## D019 Mg3Y, neutral magnesium vacancy, calculated in a cell of 24 atoms
v2-sregTM results
density of states within about 0.4 eV of the Fermi level: 0.797 states/eV per atom

## Al2SiSe (110) surface (I-42d), 8.0 Å thick
DFT-PBEsol results
calculated band gap: 0.75 eV